First-principles data

1. MnCr2O4 in I41md, tetragonal, P_O center (site 1 of 2), 1-in-16 replacement: revPBE (remark: doubtful: it includes the strain energy of another functional's geometry) substitution energy 4.68 eV
2. TaNbO5 in Pm, monoclinic, N_O center (next to 2 Ta), 1-in-20 replacement: LDA substitution energy 5.49 eV
3. WMoSe2Te2 in P-6m2, hexagonal, Nb_W center, 1-in-4 replacement: PBE (remark: doubtful: it includes the strain energy of another functional's geometry) substitution energy -1.21 eV
4. WMoS2Te2 in P3m1, Fe substituting for W, 1 in 4: rev-vdW-DF2 substitution energy 1.40 eV
5. MoRu2Al in Fm-3m, cubic, Ga_Al center, 1-in-8 replacement: AM05 (remark: doubtful: it includes the strain energy of another functional's geometry) substitution energy 0.59 eV
6. InAl2BSb4 in R3m, Be substituting for B, 1 in 4: r2SCAN substitution energy -1.77 eV
7. InSbSTe2 in R3m, rhombohedral, As_Te center (6-fold site), 1-in-14 replacement: r2SCAN+D4 (remark: doubtful: the cells may differ in a second way, such as a distortion that only some of them made, so their differences needn't come from the stated change) substitution energy 0.48 eV
8. SrPdCdGa2 in Cmme, orthorhombic, Au_Cd center, 1-in-6 replacement: PET-OMAD-S (machine-learned potential) substitution energy -0.43 eV
9. ordered Hf0.2Ti0.8N in C2/m, monoclinic, C_N center (next to 2 Hf and 4 Ti), 1-in-15 replacement: r2SCAN (remark: doubtful: it includes the strain energy of another functional's geometry) substitution energy 1.66 eV
10. HfSi2 in C2/c, monoclinic, Al_Si center (next to 4 Hf and 4 Si), 1-in-20 replacement: r2SCAN substitution energy -0.10 eV
11. Ge7Si in P3m1, Mn substituting for Si, 1 in 4: PET-OMat-S (machine-learned potential) substitution energy 1.61 eV
12. willemite-II Si3N4, Ga_Si center, 1-in-12 replacement: SCAN (remark: doubtful: it includes the strain energy of another functional's geometry) substitution energy 3.31 eV
13. Hf2V2GeSi in P4mm, tetragonal, Mo_V center, 1-in-8 replacement: PET-OMAD-S (machine-learned potential) substitution energy 0.17 eV
14. TiAl3 in C2/m, monoclinic, Na_Ti center, 1-in-8 replacement: MACE-MPA-0 (machine-learned potential) substitution energy 2.34 eV
15. Sc3GaN4 in R-3m, Ge substituting for Ga, 1 in 4: LDA (remark: doubtful: it includes the strain energy of another functional's geometry) substitution energy 0.71 eV
16. TaAl3 in Pm-3m, cubic, Cu_Al center, 1-in-24 replacement: MACE-MPA-0 (machine-learned potential) substitution energy -0.84 eV
17. pyrite-type HAlO2, N_O center, 1-in-16 replacement: r2SCAN+rVV10 (remark: doubtful: it includes the strain energy of another functional's geometry) substitution energy 5.35 eV
18. Pb3S2Se in I4/mmm, tetragonal, I_S center, 1-in-10 replacement: r2SCAN (remark: doubtful: it includes the strain energy of another functional's geometry) substitution energy 0.84 eV
19. CaS in R-3m, Cl substituting for S, under +1.2% of biaxial strain in the (111) plane, 1 in 16: PBEsol (remark: doubtful: it includes the strain energy of another functional's geometry) substitution energy 0.75 eV
20. ordered ZnS0.5Se0.5 in R3m, rhombohedral, Sb_S center, 1-in-7 replacement: PBEsol substitution energy 2.85 eV
21. NbC in I4/mmm, N substituting for C, under +1.6% of biaxial strain in the (001) plane, 1 in 16: BLYP (remark: doubtful: it includes the strain energy of another functional's geometry) substitution energy -0.87 eV
22. InGa2Al2As5 in Cm, monoclinic, Si_Ga center (site 1 of 2), 1-in-6 replacement: RPBE+D3 (remark: doubtful: it includes the strain energy of another functional's geometry) substitution energy 1.28 eV
23. 2H-ZnS, Cl_S center, 1-in-18 replacement: RPBE (remark: doubtful: it includes the strain energy of another functional's geometry) substitution energy 1.60 eV
24. Ge in P-3m1, trigonal, Al_Ge center, 1-in-36 replacement: PET-OMat-S (machine-learned potential) substitution energy 0.23 eV